According to DFT-PBEsol, a substitutional Pb impurity at the Si site in β-Si$_{3}$N$_{4}$ (charge-neutral) (remark: its small supercell probably lowers the symmetry) has an on-site force constant of Pb along the softest direction of 21.9 eV/Å², an on-site force constant of Pb along the intermediate principal axis of 26.9 eV/Å² and a maximum principal value of the onsite force-constant tensor Φ$_{ii}$ of the lead atom of 31.8 eV/Å².